DFT results

tetragonal CoH5Mg2, (101) facet, outermost layer Mg2H3, subsurface 2 H, from the bulk band edges; DFT (r2SCAN); EA 2.72 eV
Ba0.75Ca0.25WO4 (#88), random mixed crystal; DFT (r2SCAN); average volume per atom 15.9 Å³ per atom
Bi2S6O21 (P-1); DFT (r2SCAN); energy above the convex hull 0.0 meV/atom; cohesive energy of the solid 4.19 eV/atom; crystal density 4.01 g/cc; ΔH_f (incl. SOC) -1.317 eV/atom
BiInS2Te (#11), hydrogen in an interstitial position (H_i); hybrid DFT (HSE06); (+/−) transition level above the valence band 1.50 eV; (+/−) transition level below the conduction band 0.11 eV
GaNiZr (#189), neutral missing nickel atom (v_Ni), site 1a at 0 0 0, Ni-rich; DFT (r2SCAN); energy of formation 1.62 eV
Mg(Ti0.75Cr0.25)2O4 (#1), random mixed crystal; r2SCAN+U; ⟨d_NN(Ti–O)⟩ 2.06 Å; ⟨d_NN(Cr–O)⟩ 2.01 Å
chalcopyrite GaAgSe₂, thulium-on-silver substitution, at the defect's most favorable μ limit; r2SCAN with HSE06 band edges (remark: further charges may be stable); formation energy at the VBM for charge state +2 0.09 eV; formation energy at the VBM for charge state +1 1.43 eV; formation energy at the VBM for charge state 0 2.82 eV
Lu2O7Si2 (#12), (010) facet, outermost layer Lu, subsurface 2 O, from the bulk band edges; hybrid DFT (HSE06); IP 6.62 eV